Computed values

DFT (PBEsol) predicts that ZnSiAs2 (R3m) (remark: doubtful) has a phonon-limited resistivity at 300 K of 76 μΩ cm.
DFT (PBEsol) predicts that Zn6In2N (Fm-3m, cubic) has a phonon-limited resistivity at 300 K of 20 μΩ cm.
DFT (PBEsol) gives TaTi5C3N3 (P4mm) a phonon-limited resistivity at 300 K of 21 μΩ cm.
DFT (PBEsol) predicts that ZrAuCu2 (Pmm2) (on the lattice of ZrAuAg2) has a phonon-limited resistivity at 300 K of 37 μΩ cm.
DFT (PBEsol) predicts that SrPdIrGe2 (I-4m2, tetragonal) has a phonon-limited resistivity at 300 K of 32 μΩ cm.
DFT (PBEsol) predicts that AuSn2 (R-3m, rhombohedral) has a phonon-limited resistivity at 300 K of 16 μΩ cm. In the lab, AuSn2 (Pbca) shows a resistivity of 33.3 μΩ cm (298 K).
DFT (PBEsol) predicts that HfZr2TiN4 (Pmm2) has a phonon-limited resistivity at 300 K of 19 μΩ cm.
DFT (PBEsol) predicts that MoRh2 (Cmcm) has a phonon-limited resistivity at 300 K of 22 μΩ cm.
DFT (PBEsol) predicts that PtPd (Pmmn, orthorhombic) has a phonon-limited resistivity at 300 K of 10 μΩ cm.
r2SCAN meta-GGA gives W2MoSi6 (Fmmm) a phonon-limited resistivity at 300 K of 12 μΩ cm.
DFT (PBEsol) predicts that TiW2Ru (Immm, orthorhombic) has a phonon-limited resistivity at 300 K of 11 μΩ cm.
DFT (PBEsol) predicts that CuSn2 (Fm-3m, cubic) (on the lattice of PdSn2) has a phonon-limited resistivity at 300 K of 8 μΩ cm.